First-principles data

Within PBEsol, Al- and Ta-codoped o-HfO2 (Pca2₁), Al at 3.12% and Ta at 3.12% of the cation sublattice (fully relaxed, one Hf30AlTaO64 special quasirandom structure (SQS), single-domain, x_1 along the long axis and x_3 along P, with P referenced to fluorite) (remark: not checked against measurements) is found to have a piezoelectric constant d33 of -2.0 pm/V, a piezoelectric constant d31 of -3.9 pm/V, a piezoelectric constant d32 of -1.8 pm/V, a piezoelectric constant d15 of -3.6 pm/V, a piezoelectric constant d24 of 7.9 pm/V and a piezoelectric constant d33,f of a clamped film (along c) of -3.66 pm/V.